WCu (P-1); DFT-r2SCAN; D_calc: 14.75 g/cc; average nearest-neighbor distance ⟨d_NN⟩: 2.583 angstrom; lattice constant a: 2.662 angstrom; lattice constant b: 4.844 angstrom; unit-cell parameter c: 5.028 angstrom; mean Cu-site bond distance (CN = 12): 2.704 angstrom